First-principles data

Cs2Na2HfSe3S (space group P1) by HSE06 => calculated band gap 3.54 eV